Si3GeSn2 in Imm2, (100) surface, 8.2 Å film, hydrogen-capped | DFT-PBEsol | E_vac − E_CBM: 3.64 eV
orthorhombic tridymite (silicon dioxide) in C2221, (110) slab, 13.1 Å thin film | HSE06@PBE | E_vac − E_CBM: 4.20 eV [experimental value: SiO2 (phase not stated): electron affinity = 0.9 eV]
(0001) Mg2CaSb2 surface in P-3m1, 14.9 Å thin film | DFT-PBEsol | E_vac − E_CBM: 2.80 eV
CaAgAs in P63/mmc, (11-20) surface, 11.1 Å film | PBE+D3(BJ) | E_vac − E_CBM: 3.82 eV